β-Si3N4(0001) facet functionalized with F at 6.0/nm² and NH at 6.0/nm², reaction Si* + F* + CH4(g) → Si(CH3)* + HF(g) at a top Si atom (originally bonded to 3 N and 1 F), 1.50 nm² supercell | ωB97M-V//r2SCAN+rVV10 (remark: not checked against measurements) | reaction energy of the ligand uptake step: 1.69 eV
neutral Na atom interacting with a neutral Au atom in vacuum, lowest electronic state identified | scalar-relativistic r2SCAN | energy spacing of the two most stable electronic configurations identified at an interatomic distance of 1 Å: 0.21 eV | energy spacing of the two most stable electronic configurations identified at an interatomic distance of 1.1 Å: 0.16 eV | energy spacing of the two most stable electronic configurations identified at an interatomic distance of 1.2 Å: 0.45 eV | energy spacing of the two most stable electronic configurations identified at an interatomic distance of 1.3 Å: 0.68 eV
gas-phase dissociative ionization e⁻ + InMeF2 → InMeF⁺ + F + 2 e⁻ | ωB97M-V//ωB97X-D3(BJ) (remark: not checked against measurements) | reaction threshold energy from thermochemistry at 0 K: 11.95 eV
CHNH2* → CNH2* + H* on the Si-terminated tetragonal WSi2(112) surface | rev-vdW-DF2 | transition-state C–H bond length for the bond being broken: 1.58 angstrom | magnitude of the imaginary vibrational wavenumber at the saddle point, slab kept rigid: 712 cm^-1 | net atomic Bader charges summed over the adsorbate in the transition state: -1.40 e | zero-point energy correction to the forward activation energy: -0.15 eV
cyclo[CH2CH2CHCHCH](ads) on TaSi2(10-12), Si-terminated | rev-vdW-DF2 (remark: this method missed its lab check) | formation energy referenced to gas-phase CH4 and H2: 4.10 eV
reaction of H3O⁺(aq) with the SiCN model cluster Si(NH2)3-NHCH3 that hydrolyzes the Si–N bond, 3 additional explicit water molecules, 1 M etchant, associative pathway, not the lowest path found | r2SCAN-D4/SMD//B3LYP-D4 (remark: this method missed its lab check; ωB97M-V's Si-N barriers are far below those from measured etch rates) | overall free-energy barrier ΔG‡ (25 °C, largest climb from the reactants or any earlier minimum): 25.1 kJ/mol
Ca-Ti co-doped h-BN-like GaN (16.7% Ca, 16.7% Ti of cation sites), constrained to be planar, unstressed, disorder represented by a single Ga32Ca8Ti8N48 quasirandom cell | GGA-PBEsol (remark: not checked against measurements) | relative energy with respect to the wurtzite phase: 246.1 meV per formula unit
gas-phase dissociative electron attachment e⁻ + VEtCl3 → VCl3 + C2H5⁻ | ωB97M-V//ωB97X-D3(BJ) (remark: not checked against measurements) | reaction threshold energy from thermochemistry at 0 K: 1.83 eV
HfCl4 at the clean hexagonal La2O3(0001) surface, associative (non-dissociative) adsorption at 0.83 nm⁻² | r2SCAN+rVV10 | shortest bond from adsorbate Cl to surface La: 3.18 angstrom | shortest bond from adsorbate Hf to surface O: 1.89 angstrom | largest change in Hf–Cl bond distance upon adsorption: 0.237 angstrom
AlN(0001), with NH2 on three in four of the top Al atoms and NH3 on the rest, reaction RuCpEt(CO)2 → Ru(C5H5)Et(CO)* + CO (RuCpEt(CO)2 = dicarbonyl(cyclopentadienyl)(ethyl)ruthenium), 1.00 nm² cell | rev-vdW-DF2//r2SCAN+rVV10 (remark: not checked against measurements; the polar slab has an unscreened field) | reaction energy with the products still adsorbed, referenced to the separated reactants: 1.20 eV | reaction energy from the separated reactants to the separated products: 1.38 eV | E_des of the gaseous product: 0.18 eV
H migration (inward) at NiSi2(111) (Si termination), hydrogen coverage 2.0 nm⁻², from the most favorable site on the surface to the most favorable one at most 2.58 Å beneath it, neglecting quantum tunneling | BEEF-vdW + harmonic transition-state theory on rescaled rev-vdW-DF2 geometries and vibrations (remark: not checked against measurements) | common logarithm of the first-order rate constant (s⁻¹) at 200 °C: -5.4 | common logarithm of the first-order rate constant (s⁻¹) at 300 °C: -2.2 | common logarithm of the first-order rate constant (s⁻¹) at 400 °C: 0.1
an extra Ga atom in amorphous SiBCN with 8% H, Fermi level at mid-gap | r2SCAN+rVV10 on r2SCAN geometries (remark: not checked against measurements; the glass is a bond-switching model; the guest binds to a flaw of the glass in some cells) | most stable charge state: 1 e
a free-standing (011) film of 8 cation layers cut from polar orthorhombic (Pca21) ZrO2, polar axis c, with 1 H2O taken up on each face per 38 Å² cell | r2SCAN+rVV10 (remark: this method missed its lab check; includes the effect of the field from its faces' net charge; it may have no barrier to the lower form; rough, as the bare film leaves this phase; only metastable) | binding energy per adsorbed H2O relative to the pristine film (negative for favorable binding): -1.078 eV
HfSi2 (hafnium disilicide) (Cmcm, No. 63) | RPBE (remark: not checked against measurements) | Schottky defect formation energy per formula unit, non-interacting defects: 1.70 eV | energy to form two complementary antisites, unbound and far apart: 4.53 eV | Hf Frenkel pair formation energy for well-separated defects: 6.32 eV | Si Frenkel pair formation energy for well-separated defects: 3.87 eV
reaction Ta((CH3)3CN)(N(CH3)2)N* → Ta((CH3)3CN)(N(CH3)2)* + N* on N-terminated ε-TaN(10-11) | optB88-vdW//rev-vdW-DF2 (remark: this method puts whole depositions too far uphill) | reaction energy for separately adsorbed reactants and products: 0.50 eV
pristine RuAl(110), surface Ru atom (bonded to 6 Al and 4 Ru, and to F of the adsorbate; level with the adsorbate-free surface's top heavy atom; one of 2 alike) beside reacted SF6 (split into F3S (on Ru), 2 × F (on Al and Ru) and F (on Al)), areal coverage of 1.00 per square nanometer | PBEsol ΔSCF on r2SCAN+rVV10 geometries (remark: its lab check passed, but had no case like this; other products may be lower) | ΔBE(Ru 3d5/2) vs. the substrate peak: -0.08 eV
amorphous HfO2 with 6.7 OH per nm², reaction O-H* + HfCl4 → O-HfCl3* + HCl at a full inhibitor layer of CF3COOH (bound by CF3COOH + OH* → C2O2F3* + H2O; 4.2 per nm²), less one molecule per cell,, 1.19 nm² cell | r2SCAN+rVV10 (remark: not checked against measurements; from a constrained structure, not a true saddle; one patch of a glass that a learned potential made; the products lie above the transition state) | transition-state energy relative to the separated reactants: -0.10 eV | ΔE‡ shift of the TS level by the inhibitor (inhibited − uninhibited, best site on each): 1.54 eV
Si(100)-(2×1):H with one H per dimer atom, reaction Hf(MeCp)2Me2 → Hf(MeCp)2Me* + Me* (opening one of the surface's Si-Si bonds; Hf(MeCp)2Me2 = dimethylbis(methylcyclopentadienyl)hafnium), surface cell area 1.18 nm² | r2SCAN+rVV10 (remark: this method missed its lab check on barriers; a lower path may exist; a structure isn't fully relaxed; crowded by its periodic images) | reaction barrier from the adsorbed state: 1.75 eV | transition-state energy relative to the separated reactants: 1.19 eV
SeCl⁺ + H + 2e⁻ channel in electron ionization of gaseous SeHCl | B2GP-PLYP-D3(BJ)//ωB97X-D3(BJ) (remark: not checked against measurements) | reaction threshold energy from thermochemistry at 0 K: 12.18 eV
gas-phase reaction Rh(Me-amd)(CO) + HCl → RhH(Me-amd)Cl(CO), Me-amd: N,N'-dimethylacetamidinate | PBE0-D3(BJ)//ωB97X-D3(BJ) (remark: the same calculation in ωB97M-V missed its lab check on transition metals' reaction enthalpies) | ΔH of reaction at 298 K: -139.2 kJ/mol
antipolar orthorhombic (Pbca) Hf0.5Zr0.5O2 with Si on 6.25% of the cation sites, clamped to the polar phase's (111) plane at +3% biaxial strain, in its own lowest orientation, one quasi-random Hf15Zr15Si2O64 cell | r2SCAN meta-GGA (remark: not checked against measurements) | ΔE relative to the m-phase film: 96.6 meV per formula unit
Mo2N (I41/amd), dissolved Au, rich limits set by the pure elements or spontaneous vacancies, ignoring other compounds | r2SCAN meta-GGA (remark: this method missed its lab check; the host's order may not be its lowest; the perfect host can distort, which makes this less sure; may not be converged with the cell's size; this route is in doubt) | equilibrium activation energy Q for diffusion via Mo vacancies in the Mo-rich limit, measured from its lowest-energy site: 2.50 eV | N-rich equilibrium activation enthalpy of diffusion via V_Mo, with its most stable site as the zero of energy: 2.48 eV
SiO2(101) (α-cristobalite, 4.9 single silanols/nm²), band of the Si-O stretch of OH bonded to Si (mixed with the bend of OH bonded to Si; motion of the slab's own bonds; the lower in wavenumber of 2 such; one mode per cell) at the reacting site after the step O-H* + MoOCl4 → O-MoOCl3* + HCl, 1.6 nm² surface cell | rev-vdW-DF2 (remark: not checked against measurements; the product may have lower forms; less sure, as it couples to atoms that were held) | IR band intensity per simulation cell (electric field along the surface normal): 18 km/mol
amorphous oxide with a metal composition of In:Ga:Zn = 1:3:2, In atom (neighbours O at 1.96, 2.08, 2.10 and 2.14 Å; nearest metal Ga at 3.14 Å; 2.45 Å from the defect) at an O vacancy (charge +2; the missing O was bonded to 1 In, 1 Ga and 2 Zn; nearest metals In at 2.4 Å, Zn at 2.5 Å, Zn at 2.8 Å, Ga at 3.0 Å and Ga at 3.3 Å) | r2SCAN meta-GGA (remark: not checked against measurements; a learned potential made the glass; without the cell's charged background, about 0.2 eV higher per unit of positive charge; with the core hole its sign may differ) | initial-state chemical shift of the In 1s binding energy from its mean in the defect-free film: 0.21 eV | initial-state In 1s core-level binding energy shift relative to the same atom in the defect-free structure: 0.51 eV